First-principles data

crystal & symmetry & theory & remark & net spin moment [μB per atom] \\
\hline
trigonal Ni$_{4}$Ta$_{2}$O$_{9}$ & P-3c1 & r2SCAN+U & - & 0.00 \\
DyTaB4 & P6/mmm & DFT-r2SCAN & 4f moments left out & 0.00 \\
ReRu2Al3Ge2 & P-4n2 & DFT-r2SCAN & the magnetic order is undecided & 0.10 \\
tetragonal La$_{4}$Sb$_{3}$ & I4/mmm & DFT-PBEsol & - & 0.00 \\
monoclinic Cs$_{4}$AgNi$_{2}$AuO$_{8}$ & Cm & r2SCAN+U & the magnetic order is undecided & 0.12 \\
trigonal NbTeI & P31m & r2SCAN+rVV10 & - & 0.00 \\
Ca2TiSn2O8 & C2/m & r2SCAN+rVV10 & - & 0.00 \\
monoclinic Pr$_{8}$Ni$_{4}$O$_{17}$ & C2 & DFT-r2SCAN & 4f moments left out & 0.00 \\
tetragonal MgOs$_{2}$O$_{6}$ & P4$_{2}$/mnm & DFT-r2SCAN & - & 0.00 \\
orthorhombic Ga$_{2}$Se$_{5}$ & Pnnm & r2SCANh & - & 0.00 \\
orthorhombic PoSe$_{3}$ & Cmcm & optB86b-vdW & - & 0.00 \\
tetragonal MnAg$_{3}$ & P4/nmm & DFT-r2SCAN & - & 0.00 \\
tetragonal Cd$_{4}$InO$_{5}$ & I4/m & DFT-PBEsol & - & 0.00 \\
trigonal ordered Ge$_{0.1}$Si$_{0.9}$C & P3m1 & DFT-HSE06 & - & 0.00 \\
rhombohedral LuOBr & R-3m & r2SCAN+rVV10 & - & 0.00 \\
tetragonal Nb$_{4}$Tc$_{4}$H & P4/mmm & DFT-r2SCAN & - & 0.00 \\
rhombohedral TiNbO$_{2}$ & R-3m & r2SCAN+U & - & 0.10 \\
KZnH3 & Pnma & DFT-r2SCAN & - & 0.00 \\
tetragonal ZnBe$_{4}$(CN$_{2}$)$_{5}$ & I-4 & r2SCANh & - & 0.00 \\
rhombohedral NpO$_{3}$ & R-3c & DFT-r2SCAN & - & 0.00 \\
orthorhombic ScTc$_{2}$SiC & Cmcm & DFT-r2SCAN & - & 0.00 \\
1T-LiTiS$_{2}$ & P-3m1 & DFT-r2SCAN & the magnetic order is undecided & 0.22 \\
orthorhombic Na$_{2}$Pt$_{3}$Pb$_{5}$ & Cmc2$_{1}$ & DFT-r2SCAN & - & 0.00 \\
monoclinic LaMg$_{5}$Sb$_{9}$Se$_{9}$S$_{11}$ & Cm & DFT-r2SCAN & - & 0.00 \\